La2Pd6Sn (P-3m1), (10-11) surface, 7.7 Å film
functional: r²SCAN+SOC
electron work function: 2.85 eV

Ti2Ta2Ru3Cu (R3m)
functional: MACE-MPA-0 (machine-learned potential)
formation enthalpy: -0.38 eV per atom

(001)-oriented monoclinic NbAlO4 surface (P2/c), film thickness 12.2 Å
functional: DFT-LDA
valence band maximum below the vacuum level: 7.02 eV

tetragonal Al9Ag2Ti (P4/mmm), gallium atom occupying an aluminum lattice site (site 4 of 4), 2.78% Ga doping
functional: r2SCAN meta-GGA
mean density of states in a window of roughly ±0.4 eV centred on EF: 0.393 states/eV per atom

(11-20)-oriented rhombohedral CuNiIrBa surface (R3m), film thickness 8.4 Å
functional: DFT (PBEsol)
mean density of states in a window of roughly ±0.2 eV centred on EF: 1.111 states/eV per atom

tetragonal Co5MnTi4 (P4/mmm)
functional: DFT (PBEsol)
mean density of states in a window of roughly ±0.2 eV centred on EF: 0.769 states/eV per atom
degree of spin polarisation around EF: 23.58 %
shear modulus (VRH average): 77.32 GPa
E_VRH: 203.6 GPa
elastic modulus C11: 275.6 GPa
elastic modulus C12: 151.5 GPa

monoclinic Hg7CdTe8 (Cm)
functional: r2SCAN meta-GGA
lattice constant a: 8.048 Å
cell length b: 4.648 Å
lattice parameter c: 30.48 Å

orthorhombic GaAgS2 (Pna21)
functional: DFT (PBEsol)
average electron effective mass: 0.14 m₀

(101)-oriented tetragonal Ru2WTa3 surface (P4/mmm), film thickness 12.0 Å
functional: r2SCAN meta-GGA
electron work function: 4.30 eV

monoclinic Hg2Ge2P3As (C2)
functional: DFT (PBEsol)
bulk modulus: 71 GPa

fluorite PuO2, neutral native oxygen interstitial, periodic cell with 24 atoms
functional: LDA+U
remark: doubtful
mean density of states in a window of roughly ±0.4 eV centred on EF: 0.470 states/eV per atom
degree of spin polarisation around EF: 95.26 %

orthorhombic Cu2LaSb2 (Cmme), lead atom occupying an antimony lattice site (4-fold site), 1 of 12 replaced
functional: r2SCAN meta-GGA
mean density of states in a window of roughly ±0.4 eV centred on EF: 0.264 states/eV per atom